Computed values

According to PBEsol, Hf2Co (space group P-3m1) (on the lattice of Hf2Ru) has a mean nearest-neighbour (NN) spacing of 2.686 Å and a mean distance d_avg of the 14 nearest atoms from the Co site of 3.112 Å. At the r²SCAN level, Ba2MgS3 (space group P-3m1) shows an atomic volume of 27.3 A^3/atom. At the vdW-DF-cx level, Ba2PdPtH8 (space group C2/m) shows a lowest Γ-point phonon frequency excluding acoustic modes (imaginary reported as negative) of 53.67 1/cm. At the PBEsol level, CaRh3InGe (space group P-6m2) shows a bulk modulus B of 130 GPa. According to r2SCAN+SOC, Sc2YGaN4 (space group C2/m) has a hole effective mass m_h* harmonically averaged over directions of 0.466 mₑ. According to PBEsol, B4P2AsSb (space group Amm2) (at 7.5 GPa) has a lowest Γ-point phonon frequency excluding acoustic modes (imaginary reported as negative) of 108.1 1/cm, a directionally averaged lattice thermal conductivity κ_L at 300 K of 242.7 W/m-K and an isotropic average of the lattice thermal conductivity tensor at 300 K in the absence of isotopic disorder of 288.8 W/m-K. According to PBEsol, ScAgZnAl (space group F-43m) has an electronic DOS in a window of about ±0.2 eV centered on the Fermi energy of 0.302 states/eV per atom and an average v_F of 7.932 10⁵ m/s. According to LDA, CdSiBi2 (space group I-42d) (-1% uniaxial strain along [100]) has an atomic volume of 31.9 A^3/atom.